## TiNbCo4Al2 [P-4m2], +0.5% biaxial strain in the (001) plane
PBE results
remark: doubtful: the average over energy may be far from the value at the Fermi level itself, and can even change the other way
density of states within about 0.2 eV of the Fermi level: 0.916 states/eV per atom

## Ca1 O6 Sr1 Ta2 [I-42m], same cell size and shape as SrCaRu2O6
PBEsol results
density of states within about 0.2 eV of the Fermi level: 0.265 states/eV per atom

## 1T-chromium diselenide, uniaxial [11-20] strain of +3%
rVV10 results
density of states within about 0.2 eV of the Fermi level: 0.612 states/eV per atom
mean Fermi velocity: 3.656 10⁵ m/s
spin polarisation near the Fermi level: 65.76 %
largest spin moment on one atom: 2.440 μB
energy relative to the unstrained cell: 4.604 meV/atom
uniaxial stress, positive in tension: 2.345 GPa

## ScVGa2 [Pmmm]
PBEsol results
density of states within about 0.2 eV of the Fermi level: 0.740 states/eV per atom
mean Fermi velocity: 2.960 10⁵ m/s

## ordered Sn0.5Ge0.5 [I-4m2], pressurized to 2 GPa
LDA results
density of states within about 0.2 eV of the Fermi level: 0.407 states/eV per atom
mean Fermi velocity: 13.05 10⁵ m/s

## B2 NiGa
rev-vdW-DF2 results
density of states within about 0.2 eV of the Fermi level: 0.435 states/eV per atom
mean Fermi velocity: 6.935 10⁵ m/s

## In1 Te2 [P-3m1], +2% biaxial strain parallel to (001), zero out-of-plane strain
PBE results
density of states within about 0.2 eV of the Fermi level: 0.607 states/eV per atom
energy relative to the unstrained cell: 6.745 meV/atom
mean in-plane stress, positive in tension: 1.815 GPa

## InNaO [P4/mmm], -1.5% biaxial strain in the (001) plane
PBE results
density of states within about 0.2 eV of the Fermi level: 0.220 states/eV per atom
mean Fermi velocity: 5.429 10⁵ m/s
energy relative to the unstrained cell: 2.305 meV/atom
mean in-plane stress, positive in tension: -1.291 GPa

## Si4 Ti1 W1 [Amm2], (001) biaxial strain, ε = -2.4%
r2SCAN results
density of states within about 0.2 eV of the Fermi level: 0.562 states/eV per atom
mean in-plane stress, positive in tension: -5.432 GPa

## Co1 O1 Pd1 Se1 [R3m]
PBE results
density of states within about 0.2 eV of the Fermi level: 0.689 states/eV per atom
mean Fermi velocity: 1.954 10⁵ m/s

## Cd2SeTe [P-6m2], at 4.5 GPa
PBEsol results
density of states within about 0.2 eV of the Fermi level: 0.133 states/eV per atom

## Au1 Nb6 Pt1 [Pm-3], -2.4% biaxial strain parallel to (001), zero out-of-plane strain
rSCAN results
density of states within about 0.2 eV of the Fermi level: 1.115 states/eV per atom